{"compound": "SrAg2GeS4", "space_group": "P3221", "method": "HSE06+D3", "average volume per atom [Å³ per atom]": 22.6}
{"compound": "hexagonal Al3NbN4", "space_group": "P6_3/mmc, No. 194", "system": "(10-12) slab", "method": "DFT (r2SCAN)", "surface energy σ [J/m2]": 2.48}